Simulation summary

Si–N bond cleavage by H3PO4 together with H3O⁺ in the silicon nitride cluster model Si(NH2)2(OH)-NH2 in aqueous solution (microsolvated by 3 additional H2O, c(preassociated etchant) = 1 mol/L, associative path) was studied in ωB97M-V/SMD//B3LYP-D4 (remark: this method missed its lab check), where its electronic energy of the fourth transition state (hydrogen transfer) relative to the isolated reactants equals -221.3 kJ mol⁻¹, its relative electronic energy of intermediate 4 (adduct, separated reactants = 0) equals -243.0 kJ mol⁻¹, its ΔE_elec(separated reactants → TS5, Si–N bond breaking) equals -183.7 kJ mol⁻¹ and its electronic energy of the post-reaction complex with respect to the separated reactants equals -269.5 kJ mol⁻¹.

the reaction of the HF2⁻ anion with SiH2(GeH3)–GeH3 (model compound for SiGe) that cleaves the Si–Ge linkage in water (extra explicit waters: 4, etchant: 1 M, mechanism: associative) was studied in ωB97M-V/SMD//B3LYP-D4 (remark: this method missed its lab check), where its electronic energy of the fourth transition state (hydrogen transfer) relative to the isolated reactants equals 10.2 kJ mol⁻¹ and its electronic energy of the post-reaction complex with respect to the separated reactants equals -101.5 kJ mol⁻¹.

Within ωB97M-V/SMD//B3LYP-D4, Si nitride Si-N bond cleavage by H2PO4⁻ (Si(NH2)F2-N(SiH3)2 cluster, aqueous phase) (extra explicit waters: 3, etchant: 1 M, mechanism: associative) (remark: this method missed its lab check) is found to have an electronic energy of the fourth transition state (hydrogen transfer) relative to the isolated reactants of -103.4 kJ mol⁻¹, a relative electronic energy of intermediate 4 (adduct, separated reactants = 0) of -108.2 kJ mol⁻¹, an electronic energy of TS5 relative to separated reactants, H transfer of -89.0 kJ mol⁻¹, an electronic energy of INT5 (adduct) relative to the isolated reactants of -119.4 kJ mol⁻¹, a ΔEel of the sixth saddle point vs. separated reactants, Si-N breaks of -92.8 kJ mol⁻¹ and an electronic energy of the post-reaction complex with respect to the separated reactants of -133.2 kJ mol⁻¹.